Crystal; Symmetry; System; Theory; Result
tetragonal lithium rhenium oxide (LiReO4); I41cd; -; r2SCAN; bulk elastic modulus 30 GPa
Sr4GeO3; Cmcm; -; r2SCAN; cell volume per atom 20 Å³/atom
monoclinic cobalt iridium silicide (CoIrSi2); P21/m; (101) surface plane, spin polarization neglected; r2SCAN; surface formation energy 2.2 J m-2
orthorhombic iridium germanide (IrGe2); Cmce; (111) surface plane; RPA, on RPBE's structures; H adsorption energy (RPA) -0.12 eV
rhombohedral Na3Dy4Cu24BeO32; R3; -; r2SCAN+U; "volumetric mass density 6.78 g/cm3; ΔE vs. competing phases 62 meV atom⁻¹"
tetragonal barium silver selenide (BaAg2Se2); I4/mmm; -; r2SCAN+rVV10; bulk elastic modulus 57 GPa
orthorhombic CsCuHfTeS2; Cmcm; -; a learned potential, on slabs that it relaxed and DFT didn't; "average surface energy of the equilibrium crystal shape from slabs relaxed with a machine-learned potential rather than DFT 0.44 J m-2; area fraction of the dominant facet family in the Wulff shape (MLIP-relaxed slabs, no DFT relaxation) 26 %; equilibrium morphology flatness from MLFF-optimised slabs without DFT re-optimisation 1.36; Wulff shape elongation (MLIP-relaxed slabs, no DFT relaxation) 1.14; sphericity of the equilibrium crystal shape from slabs relaxed with a machine-learning potential rather than DFT 0.92"
o-Zr3N4; -; (001) surface plane; r2SCAN; valence band maximum below the vacuum level 5.3 eV
BaSr11Fe8O24; Cm; -; r2SCAN+U; "shear modulus of elasticity 59 GPa; E 152 GPa"
monoclinic indium aluminum selenide (InAlSe3); Cc; -; HSE06; "calculated min. direct gap 2.18 eV; calculated band gap with SOC 2.14 eV"
rhombohedral calcium gold nitride (Ca2AuN); R-3m; -; HSE06; "calculated min. direct gap 1.33 eV; calculated band gap with SOC 1.21 eV"
rhombohedral scandium aluminum telluride (ScAl2Te4); R-3m; -; optB88-vdW; cell volume per atom 31 Å³/atom